First-principles data

formula, space group, system, functional, remark, result
RbGe3NbO9, P-6c2, -, hybrid DFT (HSE06), -, calculated minimum direct energy gap 5.26 eV
C54 titanium disilicide, -, "wavelength: 633, thickness: 10", "PBEsol, for the best-conducting or the mean polarisation", above a zero of ε1 at 1.02 eV that is too damped to count, energy of the first plasmon for the polarisation of highest conductivity or averaged over polarisations 18.90 eV
SbS2, R-3m, -, linear response in PBEsol, -, electron-phonon interaction constant λ 1.29
Cs3AuCN2, Pmmm, -, r²SCAN+rVV10, or more, hole effective mass in the heaviest direction 50 m_0